First-principles data

Compound & System & Theory & Result \\
\hline
second transition state in the aqueous cleavage of the Si-O bond of Si(OH)2-O in the ring Si(OH)2O(SiH2O)2 (a cluster model of strained SiO2) by H2F3⁻ & 3 further explicit waters, etchant at 1 mol/L, associative path; at this point: Si-O breaks and H transfer & B3LYP-D4/C-PCM & r(Si–O_leaving) 2.148 Å; imaginary frequency magnitude 197 cm^-1 \\
third transition state in the aqueous cleavage of the Si-O bond of Si(OSiH₃)(OH)₂-OSiH₃ (a cluster model of SiO₂) by acid hydrolysis with H₃O⁺ & 6 further explicit waters, etchant at 1 mol/L, associative path; at this point: Si-O breaks and H transfer & B3LYP-D4/C-PCM & r(Si–O_leaving) 1.992 Å; imaginary frequency magnitude 523 cm^-1 \\
the second transition state in the aqueous cleavage of the Si-O bond of Si(GeH3)3-OH (a cluster model of SiGe) by water & 3 further explicit waters, in pure water, associative path; at this point: Si-O breaks and H transfer & B3LYP-D4/C-PCM & r(Si–O_leaving) 1.847 Å; imaginary frequency magnitude 80 cm^-1 \\
the intermediate in the aqueous cleavage of the Si-O bond of Si(CH3)(OH)2-OSiH3 (a cluster model of a low-k organosilicate) by OH⁻ & 1 further explicit water, etchant at 1 mol/L, associative path; at this point: adduct & B3LYP-D4/C-PCM & r(Si–O_leaving) 1.809 Å \\